r2SCAN+rVV10 predicts that InPbRbCl6 in P-31c has an electric field gradient (EFG) Vzz at indium nuclei of -0.13 ×10²¹ V/m², an EFG asymmetry parameter η at the In site of 0.00, an In NQCC (absolute value) of 2.43 MHz, a highest In NQR frequency of 0.405 MHz, an electric field gradient (EFG) Vzz at chlorine nuclei of 9.86 ×10²¹ V/m² and an EFG asymmetry parameter η at the Cl site of 0.71.

DFT (r2SCAN) predicts that Ir6TiMg5 in Immm has an electric field gradient (EFG) Vzz at titanium nuclei of 0.48 ×10²¹ V/m², an EFG asymmetry parameter η at the Ti site of 0.64, a Ti NQCC (absolute value) of 2.84 MHz and a highest Ti NQR frequency of 0.582 MHz.